{"formula": "monoclinic PtNi6Zn2", "sg": "C2/m, No. 12", "xc": "vdW-DF", "density of states within about 0.2 eV of the Fermi energy [states/eV per atom]": 1.192, "spin polarisation near the Fermi level [%]": -52.18, "maximum local spin moment [Bohr magnetons]": 0.339}
{"formula": "Ni5SnSe2", "sg": "I4/mmm", "case": "sheet, 2 layers", "xc": "DFT-r2SCAN", "density of states within about 0.2 eV of the Fermi energy [states/eV per atom]": 0.583}
{"formula": "MgAg2AsS4", "sg": "I-4", "xc": "DFT-r2SCAN", "unit-cell edge length a [Å]": 5.819, "unit cell dimension c [Å]": 10.93}
{"formula": "trigonal BaRhSbO6", "sg": "P312, No. 149", "case": "Pd_Rh defect, 1/6 substitution", "xc": "PET-OMat-S (machine-learned potential)", "substitution energy [eV]": 1.15}